DFT results

tetragonal LaPdNiSb2 in P4/nmm by GGA-PBEsol (remark: without LO-TO splitting) → maximum zone-center phonon frequency (no LO-TO splitting) 242 1/cm
Co4Ni5 in I4/mmm by EAM (force field) (remark: without LO-TO splitting) → maximum zone-center phonon frequency (no LO-TO splitting) 274 1/cm
tetragonal Mn2CrCGe in I4/mcm by SevenNet-l3i5 (machine-learned potential) (remark: without LO-TO splitting) → maximum zone-center phonon frequency (no LO-TO splitting) 838 1/cm
NiCu3Al in R3m by SevenNet-l3i5 (machine-learned potential) (remark: without LO-TO splitting) → maximum zone-center phonon frequency (no LO-TO splitting) 310 1/cm
CaPd2PAs in I4mm by GGA-PBEsol (remark: without LO-TO splitting) → maximum zone-center phonon frequency (no LO-TO splitting) 349 1/cm
MgLa2Y in C2/m by MACE-MPA-0 (machine-learned potential) (remark: without LO-TO splitting) → maximum zone-center phonon frequency (no LO-TO splitting) 197 1/cm
hexagonal ZrNi3Ge2 in P63/mmc by MACE-MPA-0 (machine-learned potential) (remark: without LO-TO splitting) → maximum zone-center phonon frequency (no LO-TO splitting) 266 1/cm
hexagonal Hf2RuAl3 in P63/mmc by GGA-PBEsol (remark: without LO-TO splitting) → maximum zone-center phonon frequency (no LO-TO splitting) 498 1/cm